Simulation summary

## amorphous SiO<sub>2</sub> (4.1 OH/nm²), etch step (*O)SiF3 + HF(g) + HF(g) → *OH + HF(g) + SiF4(g) (HF breaking the last Si-O back bond, with a second HF as the proton's relay; once the site has reacted with 1 HF), at a site where one Si atom starts bonded to F at 1.56, F at 1.57, F at 1.57, O at 1.59 Å, 1.45 nm² cell
r²SCAN+rVV10 results
remark: not checked against measurements; one patch of a glass that a learned potential made; one site of one small amorphous model; the surface is metastable, as it has a lower form
co-adsorption energy of both molecules before reaction (negative if bound): -1.33 eV
reaction energy (from the separated reactants to the separated products): -0.16 eV
reaction energy (from the separated reactants to the adsorbed products, before desorption): -1.15 eV
desorption energy of both gaseous products: 0.99 eV